Simulation summary

Ge1 Pd1 Pt1 Si1 in Pmc2$_{1}$, no. 26 by MACE-MPA-0 (machine-learned potential) -> VRH shear modulus G 51.47 GPa, modulus of elasticity (Hill average) 138.1 GPa